DFT results

- (111) face of bare aluminum, ordered monolayer of the sulfonic acid C10H5F17O3S (R-SO3H → RSO3* + ½ H2, R = 1H,1H,2H,2H-perfluorodecyl), 1-molecule cell, 2.9 molecules/nm²: r2SCAN+rVV10 on rev-vdW-DF2 geometries (remark: this kind of calculation missed its lab check; such changes were mostly too negative; a thicker slab binds a little more weakly) ΔWF upon coating 0.00 eV